Simulation summary

Within DFT-PBEsol, Ni2Ti2GeSi (010) in P21/m (film thickness 5.5 Å) is found to have a work function of 4.60 eV.
Within DFT (r2SCAN), Mo5W2 (001) in C2/m (film thickness 15.5 Å) is found to have a work function of 3.90 eV.